the C interstitial near the SiO<sub>2</sub>/4H-SiC(1-100) interface (0.9 Å into the 4H-SiC from interface 1, bonded to 3 C at charge +2, bonded to 3 C + 1 Si at charge -4) was studied in HSE06 (remark: one site in one model; includes a wider rearrangement of the stack; the defect moves or rebonds away from this site; not converged with the cell's size; an unsure charge correction; this method missed its lab check), where its E<sub>t</sub> − E<sub>v</sub> (-2/-3), a-SiO<sub>2</sub> equals 4.87 eV and its (-2/-3) charge transition level below the CBM of amorphous SiO<sub>2</sub> equals 2.61 eV.